DFT results

compound  space group  system  functional  remark  effective activation energy for diffusion via the Sc interstitial at 300 °C (formation + migration) [eV]
ScAl  Pm-3m  off-stoichiometric, +0.2 at.% Al  PBEsol + dilute-defect thermodynamics  the same calculation in r2SCAN missed its lab check on diffusion in compounds; a lower path may exist  5.42